First-principles data

According to r²SCAN with semicore states, an O atom (bonded to 3 In and 1 Zn at 1.98 to 2.38 Å) in amorphous In-Zn oxide (In:Zn = 1:1) (defect-free, quenched sample 2) (remark: such values missed their lab check; a learned potential made the glass) has a quadrupole coupling C_Q of ¹⁷O of 2.99 MHz.